compound  symmetry  method  average DOS within approximately ±0.4 eV of the Fermi level [states/eV per atom]  spin polarisation near the Fermi level [%]  maximum site-projected spin moment [μ_B]
Co3AgAl4  Im-3m  r2SCAN-L  0.429  18.02  0.579